DFT results

Task: estimate the rev-vdW-DF2 result for the band of the Hf-Cl stretch of Cl bonded to Hf (the higher in wavenumber of 2 such; one mode per cell) at the reacting site after the step Ta-O-H* + HfCl4 → Ta-O-HfCl3* + HCl (earlier: TaCl5 binds at O-H and loses Cl as HCl, then H2O replaces the grafted group's Cl with OH, releasing HCl (four times)) on hydroxylated α-cristobalite SiO2(101) (single silanols, 4.9 OH/nm²) (cell area 1.6 nm²) (remark: the product may have lower forms).
Answer: mean internuclear distance r of the bonds taking part in the stretch 2.324 angstrom